Calculated properties

1. FeCo3 (Imma): r2SCAN + spin-orbit coupling orbital magnetic moment of iron with spins along the b axis 0.051 μ_B, μ_orb of Fe (spins ∥ a) 0.051 μ_B
2. ZrNiRhPt (Pmmm): r2SCAN + spin-orbit coupling orbital magnetic moment of nickel with spins along c 0.010 μ_B, orbital magnetic moment of rhodium with spins along c 0.015 μ_B
3. Hf4Co2IrCu (R-3m): r2SCAN + spin-orbit coupling orbital magnetic moment of iridium with spins along c 0.033 μ_B, μ_orb of Ir (spins ∥ a) 0.032 μ_B
4. double perovskite Ba2CaIrO6: r2SCAN + spin-orbit coupling orbital magnetic moment of iridium with spins along c -0.022 μ_B, orbital magnetic moment of oxygen with spins along c 0.011 μ_B, μ_orb of Ir (spins ∥ a) -0.019 μ_B, μ_orb of O (spins ∥ a) 0.010 μ_B
5. Ni15PtAl4 (P4/mmm): r2SCAN + spin-orbit coupling orbital magnetic moment of platinum with spins along c 0.121 μ_B, Pt orbital moment for magnetization along [110] 0.156 μ_B
6. La2TiZnAs2O2 (P-4m2): r2SCAN + spin-orbit coupling orbital magnetic moment of titanium with spins along c -0.028 μ_B
7. CrMn3Co4 (I4/mmm): r2SCAN + spin-orbit coupling orbital magnetic moment of chromium with spins along c -0.007 μ_B, μ_orb of Cr (spins ∥ a) -0.012 μ_B, μ_orb of Co (spins ∥ a) 0.050 μ_B
8. WMnP2 (P6_3/mmc): r2SCAN + spin-orbit coupling orbital magnetic moment of manganese with spins along c 0.096 μ_B, orbital magnetic moment of phosphorus with spins along c 0.002 μ_B, μ_orb of Mn (spins ∥ a) 0.044 μ_B, μ_orb of P (spins ∥ a) 0.002 μ_B
9. Sc3Ni8Rh (R3m): r2SCAN + spin-orbit coupling orbital magnetic moment of rhodium with spins along c 0.061 μ_B, μ_orb of Rh (spins ∥ a) 0.060 μ_B
10. Ba2Fe2Si2C (C2/m): r2SCAN + spin-orbit coupling orbital moment per Fe atom for M ∥ [0.36 0 1] 0.025 μ_B, orbital moment per Si atom for M ∥ [0.36 0 1] -0.002 μ_B, orbital moment per Fe atom for M ∥ [1 0 0.07] 0.051 μ_B, orbital moment per Si atom for M ∥ [1 0 0.07] -0.002 μ_B
11. K2MnTe2 (Ibam): r2SCAN + spin-orbit coupling μ_orb of Mn (spins ∥ a) 0.034 μ_B, orbital magnetic moment of manganese with spins along the b axis 0.034 μ_B
12. VNiPt4 (Cmmm): r2SCAN + spin-orbit coupling orbital magnetic moment of vanadium with spins along c 0.018 μ_B, orbital magnetic moment of nickel with spins along c -0.012 μ_B, μ_orb of V (spins ∥ a) 0.009 μ_B, μ_orb of Ni (spins ∥ a) -0.012 μ_B
13. VPd6In (P4/mmm): r2SCAN + spin-orbit coupling orbital magnetic moment of vanadium with spins along c 0.010 μ_B, μ_orb of V (spins ∥ a) 0.010 μ_B
14. tetragonal copper manganese arsenide (P4/nmm): r2SCAN + spin-orbit coupling orbital magnetic moment of manganese with spins along c 0.017 μ_B, μ_orb of Mn (spins ∥ a) 0.014 μ_B
15. Cr2MnAl (Immm): r2SCAN + spin-orbit coupling μ_orb of Cr (spins ∥ a) -0.010 μ_B, μ_orb of Mn (spins ∥ a) 0.009 μ_B, orbital magnetic moment of chromium with spins along c -0.011 μ_B, orbital magnetic moment of manganese with spins along c 0.012 μ_B
16. CoNiIr2 (C2/m): r2SCAN + spin-orbit coupling orbital moment per Co atom for M ∥ [1 0 0.37] 0.113 μ_B, orbital moment per Ni atom for M ∥ [1 0 0.37] 0.059 μ_B, orbital moment per Ir atom for M ∥ [1 0 0.37] 0.008 μ_B, orbital magnetic moment of cobalt with spins along the b axis 0.095 μ_B, orbital magnetic moment of nickel with spins along the b axis 0.016 μ_B, orbital magnetic moment of iridium with spins along the b axis 0.075 μ_B
17. V6CrPt (Amm2): r2SCAN + spin-orbit coupling orbital magnetic moment of chromium with spins along the b axis 0.018 μ_B, orbital magnetic moment of chromium with spins along c -0.006 μ_B
18. K7CaGd2B15O30 (R32): r2SCAN + spin-orbit coupling orbital magnetic moment of gadolinium with spins along c 0.016 μ_B, μ_orb of Gd (spins ∥ a) 0.016 μ_B
19. Sc2MnCuC (P4/mmm): r2SCAN + spin-orbit coupling orbital magnetic moment of manganese with spins along c 0.009 μ_B, μ_orb of Mn (spins ∥ a) 0.002 μ_B
20. ZrCoNi (Imma): r2SCAN + spin-orbit coupling orbital magnetic moment of zirconium with spins along the b axis -0.005 μ_B, orbital moment per Zr atom for M ∥ [1 0 −0.63] -0.001 μ_B, orbital moment per Co atom for M ∥ [1 0 −0.63] 0.069 μ_B, orbital moment per Ni atom for M ∥ [1 0 −0.63] 0.005 μ_B
21. K3Mo2Br9 (P6_3/m): r2SCAN + spin-orbit coupling orbital moment per Mo atom for M ∥ [1 0.36 0] -0.012 μ_B, orbital moment per Mo atom for M ∥ [0.18 1 0] -0.012 μ_B
22. Mn3CoRh2As3 (Amm2): r2SCAN + spin-orbit coupling μ_orb of Co (spins ∥ a) 0.049 μ_B, μ_orb of Rh (spins ∥ a) 0.005 μ_B
23. FePd8Zn2 (Immm): r2SCAN + spin-orbit coupling μ_orb of Fe (spins ∥ a) 0.066 μ_B, orbital magnetic moment of iron with spins along c 0.062 μ_B
24. NbMo3Fe8 (P3m1): r2SCAN + spin-orbit coupling orbital magnetic moment of niobium with spins along c 0.002 μ_B, μ_orb of Nb (spins ∥ a) -0.001 μ_B
25. CoPd2S2 (Ibam): r2SCAN + spin-orbit coupling orbital moment per Co atom for M ∥ [0.07 1 0.48] 0.009 μ_B, orbital moment per Pd atom for M ∥ [0.07 1 0.48] -0.001 μ_B, orbital moment per Co atom for M ∥ [0.10 −0.12 1] 0.024 μ_B, orbital moment per Pd atom for M ∥ [0.10 −0.12 1] 0.004 μ_B
26. Bi12MnO20 (C2): r2SCAN + spin-orbit coupling orbital moment per Mn atom for M ∥ [0.62 0 1] -0.022 μ_B
27. Fe2Rh4ZnAl (P4/mmm): r2SCAN + spin-orbit coupling orbital magnetic moment of rhodium with spins along c 0.033 μ_B, μ_orb of Rh (spins ∥ a) 0.033 μ_B
28. Y2Ni9In (Cmmm): r2SCAN + spin-orbit coupling orbital magnetic moment of yttrium with spins along the b axis -0.003 μ_B, orbital magnetic moment of yttrium with spins along c -0.003 μ_B
29. Cs3MnF7 (P4/mbm): r2SCAN + spin-orbit coupling μ_orb of Mn (spins ∥ a) -0.016 μ_B
30. C6H10GdN3O11P2 (C2/c): r2SCAN + spin-orbit coupling orbital magnetic moment of gadolinium with spins along the b axis 0.015 μ_B, Gd orbital moment for magnetization along [2 0 −3] 0.015 μ_B
31. MnFe14Ir (Cmmm): r2SCAN + spin-orbit coupling orbital magnetic moment of manganese with spins along c 0.012 μ_B, orbital magnetic moment of iridium with spins along c 0.045 μ_B, μ_orb of Mn (spins ∥ a) -0.003 μ_B, μ_orb of Ir (spins ∥ a) 0.059 μ_B
32. MnScInTe3 (P2_1/m): r2SCAN + spin-orbit coupling Mn orbital moment for magnetization along [2 0 −1] 0.043 μ_B, Sc orbital moment for magnetization along [2 0 −1] 0.002 μ_B, orbital magnetic moment of manganese with spins along the b axis 0.038 μ_B, orbital magnetic moment of scandium with spins along the b axis 0.002 μ_B